DFT results

Within r2SCAN on r2SCAN+rVV10 geometries, a freestanding polar orthorhombic (Pmn2_1) HfO₂ (101) slab with 5 cation layers (indexed on a 3.4 × 5.1 × 3.8 Å cell, bare, faces named by its polarization as cut) (remark: not checked against measurements; the film left that phase as it relaxed, and what it became depends on the search) is found to have a surface excess energy per unit area relative to the parent crystal, averaged over both sides of 1.459 J/m², a ΔE vs. bulk monoclinic (P21/c) of 601.1 meV per cation and a difference in vacuum energy level, positively poled face minus negatively poled face of -0.04 eV.

Within one-shot HSE06 on r2SCAN+rVV10 orbitals and geometries, a free-standing (111) slab of nonpolar orthorhombic (Pbcn) Hf₀.₅Zr₀.₅O₂ with 2 cation layers (indexed on a 4.9 × 5.7 × 5.2 Å cell, Hf and Zr in alternate planes, bare) (remark: not checked against measurements; the film left that phase as it relaxed, and what it became depends on the search) is found to have a surface excess energy per unit area relative to the parent crystal, averaged over both sides of 1.212 J/m² and a ΔE vs. bulk monoclinic (P21/c) of 996.7 meV per cation.

a free-standing (101) film of 12 cation layers cut from polar orthorhombic (Pca21) ZrO2 (polar axis c, bare, faces named by its polarization as cut) was studied in LDA on r2SCAN+rVV10 geometries (remark: not checked against measurements; the film left that phase as it relaxed, and what it became depends on the search), where its surface excess energy per unit area relative to the parent crystal, averaged over both sides equals 1.946 J/m², its ΔE vs. bulk monoclinic (P21/c) equals 415.4 meV per cation and its difference in vacuum energy level, positively poled face minus negatively poled face equals 0.01 eV.